Simulation summary

Formula; Symmetry; Functional; Result
SrLaRh2Al4; Amm2; DFT-r2SCAN; "absolute value of the nuclear quadrupole coupling constant of lanthanum 49.3 MHz; highest La NQR frequency 10.1 MHz"
Y2Cu2O2SeS; P4mm; DFT-r2SCAN; "absolute value of the nuclear quadrupole coupling constant of oxygen 0.681 MHz; highest O NQR frequency 0.202 MHz; principal EFG component Vzz at the Se site 4.88 ×10²¹ V/m²; ηQ(Se) 0.00; principal EFG component Vzz at the S site -1.94 ×10²¹ V/m²; ηQ(S) 0.00"
SrLa3Co; Cmmm; DFT-r2SCAN; "absolute value of the nuclear quadrupole coupling constant of cobalt 21.9 MHz; highest Co NQR frequency 4.43 MHz"
Sr2AsI; R-3m; r2SCAN+rVV10; "absolute value of the nuclear quadrupole coupling constant of arsenic 27.4 MHz; highest As NQR frequency 13.7 MHz; principal EFG component Vzz at the I site 0.131 ×10²¹ V/m²; ηQ(I) 0.00; absolute value of the nuclear quadrupole coupling constant of iodine 2.18 MHz; highest I NQR frequency 0.654 MHz"
Na4ZnCr3O8; R-3m; r2SCAN+U; "absolute value of the nuclear quadrupole coupling constant of chromium 6.55 MHz; highest Cr NQR frequency 3.73 MHz"
La3Co4Ge4; I-43m; DFT-r2SCAN; "absolute value of the nuclear quadrupole coupling constant of cobalt 15.7 MHz; highest Co NQR frequency 3.37 MHz; principal EFG component Vzz at the Ge site -7.00 ×10²¹ V/m²; ηQ(Ge) 0.00; absolute value of the nuclear quadrupole coupling constant of germanium 33.2 MHz; highest Ge NQR frequency 5.53 MHz"
LiBaNpN3; Cmcm; DFT-r2SCAN; "absolute value of the nuclear quadrupole coupling constant of barium 103 MHz; highest Ba NQR frequency 51.9 MHz"
La2PdAuGe2; P-6m2; DFT-r2SCAN; "absolute value of the nuclear quadrupole coupling constant of palladium 196 MHz; highest Pd NQR frequency 58.7 MHz"
CaReO4Cl; C2/m; DFT-r2SCAN; "absolute value of the nuclear quadrupole coupling constant of rhenium 22.8 MHz; highest Re NQR frequency 6.74 MHz; principal EFG component Vzz at the Cl site -2.33 ×10²¹ V/m²; ηQ(Cl) 0.81; absolute value of the nuclear quadrupole coupling constant of chlorine 4.61 MHz; highest Cl NQR frequency 2.54 MHz"
NaBaNdGe3O9; P2_12_12_1; DFT-r2SCAN; "absolute value of the nuclear quadrupole coupling constant of barium 65.5 MHz; highest Ba NQR frequency 34.9 MHz"
La2RuCu; P2_1/m; DFT-r2SCAN; "absolute value of the nuclear quadrupole coupling constant of copper 29.5 MHz; highest Cu NQR frequency 14.8 MHz"
K3CaMn2Cl9; P-3m1; r2SCAN+U+rVV10; "absolute value of the nuclear quadrupole coupling constant of manganese 1.01 MHz; highest Mn NQR frequency 0.303 MHz"
Sc2Zr2Co3; I213; DFT-r2SCAN; "absolute value of the nuclear quadrupole coupling constant of zirconium 15.7 MHz; highest Zr NQR frequency 4.69 MHz; principal EFG component Vzz at the Co site -3.97 ×10²¹ V/m²; ηQ(Co) 0.51; absolute value of the nuclear quadrupole coupling constant of cobalt 40.3 MHz; highest Co NQR frequency 8.40 MHz"
CrTiF6; P-1; r2SCAN+U; "absolute value of the nuclear quadrupole coupling constant of titanium 52.5 MHz; highest Ti NQR frequency 11.2 MHz"
CaLaCo2Ge4; Amm2; DFT-r2SCAN; "absolute value of the nuclear quadrupole coupling constant of lanthanum 20.6 MHz; highest La NQR frequency 4.16 MHz"
NbMoB2; Pmc2_1; DFT-r2SCAN; "absolute value of the nuclear quadrupole coupling constant of molybdenum 1.12 MHz; highest Mo NQR frequency 0.328 MHz"
Cs2LiInP2; Ibam; r2SCAN+rVV10; "absolute value of the nuclear quadrupole coupling constant of lithium 0.100 MHz; highest Li NQR frequency 0.053 MHz; principal EFG component Vzz at the In site -1.77 ×10²¹ V/m²; ηQ(In) 0.11; absolute value of the nuclear quadrupole coupling constant of indium 33.1 MHz; highest In NQR frequency 5.51 MHz"
wolframite-type InVO4; P2/c; DFT-r2SCAN; "absolute value of the nuclear quadrupole coupling constant of vanadium 4.58 MHz; highest V NQR frequency 0.945 MHz"
Ni6InSb; Pmm2; DFT-r2SCAN; "absolute value of the nuclear quadrupole coupling constant of antimony 31.9 MHz; highest Sb NQR frequency 8.67 MHz"
CsLaCdPo3; Cmcm; r2SCAN+rVV10; "absolute value of the nuclear quadrupole coupling constant of lanthanum 19.4 MHz; highest La NQR frequency 4.15 MHz; principal EFG component Vzz at the Cd site -5.19 ×10²¹ V/m²; ηQ(Cd) 0.30"
NiPd2Sb2; Ibam; DFT-r2SCAN; "absolute value of the nuclear quadrupole coupling constant of palladium 66.6 MHz; highest Pd NQR frequency 19.0 MHz; principal EFG component Vzz at the Sb site -6.92 ×10²¹ V/m²; ηQ(Sb) 0.64; absolute value of the nuclear quadrupole coupling constant of antimony 90.9 MHz; highest Sb NQR frequency 25.5 MHz"
MoMnB2; Amm2; DFT-r2SCAN; "absolute value of the nuclear quadrupole coupling constant of manganese 13.0 MHz; highest Mn NQR frequency 3.89 MHz"
CaZnPb; P6_3mc; DFT-r2SCAN; "absolute value of the nuclear quadrupole coupling constant of zinc 6.99 MHz; highest Zn NQR frequency 2.10 MHz; principal EFG component Vzz at the Pb site 8.47 ×10²¹ V/m²; ηQ(Pb) 0.00"
CaHfCl6; P-31c; r2SCAN+rVV10; "absolute value of the nuclear quadrupole coupling constant of hafnium 2.21 MHz; highest Hf NQR frequency 0.474 MHz; principal EFG component Vzz at the Cl site 5.67 ×10²¹ V/m²; ηQ(Cl) 0.66; absolute value of the nuclear quadrupole coupling constant of chlorine 11.2 MHz; highest Cl NQR frequency 5.99 MHz"
LiSr2Fe2N3; C2/c; DFT-r2SCAN; "absolute value of the nuclear quadrupole coupling constant of strontium 40.0 MHz; highest Sr NQR frequency 6.43 MHz; principal EFG component Vzz at the Fe site 10.1 ×10²¹ V/m²; ηQ(Fe) 0.67"
melilite-type K2CoV2O7; -; r2SCAN+U; "absolute value of the nuclear quadrupole coupling constant of cobalt 55.5 MHz; highest Co NQR frequency 11.9 MHz; principal EFG component Vzz at the V site 3.42 ×10²¹ V/m²; ηQ(V) 0.61; absolute value of the nuclear quadrupole coupling constant of vanadium 4.30 MHz; highest V NQR frequency 0.885 MHz"
Gd2Sc2BI5; C2/m; r2SCAN+rVV10; "absolute value of the nuclear quadrupole coupling constant of scandium 14.7 MHz; highest Sc NQR frequency 3.07 MHz; principal EFG component Vzz at the B site -0.44 ×10²¹ V/m²; ηQ(B) 0.54; absolute value of the nuclear quadrupole coupling constant of boron 0.430 MHz; highest B NQR frequency 0.225 MHz"
SrCoN; P4_2/mmc; DFT-r2SCAN; "absolute value of the nuclear quadrupole coupling constant of cobalt 31.9 MHz; highest Co NQR frequency 6.72 MHz; principal EFG component Vzz at the N site -1.66 ×10²¹ V/m²; ηQ(N) 0.88; absolute value of the nuclear quadrupole coupling constant of nitrogen 0.819 MHz; highest N NQR frequency 0.794 MHz"
Rb2ThF6; P-62m; DFT-r2SCAN; "absolute value of the nuclear quadrupole coupling constant of thorium 514 MHz; highest Th NQR frequency 154 MHz"
CaMnN2; Pnma; DFT-r2SCAN; "absolute value of the nuclear quadrupole coupling constant of manganese 29.7 MHz; highest Mn NQR frequency 8.07 MHz"
CoCrTe6; R-3; DFT-r2SCAN; "absolute value of the nuclear quadrupole coupling constant of chromium 1.26 MHz; highest Cr NQR frequency 0.675 MHz; principal EFG component Vzz at the Te site 37.9 ×10²¹ V/m²; ηQ(Te) 0.63"
KSc(C2O4)2·2H2O; P6_222; r2SCAN+rVV10; "absolute value of the nuclear quadrupole coupling constant of scandium 15.9 MHz; highest Sc NQR frequency 3.40 MHz; principal EFG component Vzz at the H site 3.88 ×10²¹ V/m²; ηQ(H) 0.11; absolute value of the nuclear quadrupole coupling constant of hydrogen 0.268 MHz; highest H NQR frequency 0.209 MHz"